DFT results

compound	space group	system	functional	result
Na2Li3AuS3 (sodium lithium gold sulfide)	C2/m	element: Au	r²SCAN, harmonic	lowest Γ-point optical phonon frequency (r2SCAN, negative if imaginary) 57 1/cm; ω_max(Γ) (r2SCAN, no LO-TO splitting) 416 1/cm; lowest cell-doubling phonon frequency (r2SCAN, negative if imaginary) 38 1/cm; r²SCAN minimum phonon frequency (negative if imaginary, otherwise set to 0) 0 1/cm; highest r2SCAN phonon frequency 425 1/cm; average phonon frequency ⟨ω⟩ calculated with r2SCAN 220 1/cm
Fr4TlIBr4	P4mm	element: Tl	r²SCAN+rVV10, harmonic	lowest Γ-point optical phonon frequency (r2SCAN, negative if imaginary) -9 1/cm; ω_max(Γ) (r2SCAN, no LO-TO splitting) 105 1/cm; lowest cell-doubling phonon frequency (r2SCAN, negative if imaginary) -9 1/cm; r²SCAN minimum phonon frequency (negative if imaginary, otherwise set to 0) -9 1/cm; highest r2SCAN phonon frequency 107 1/cm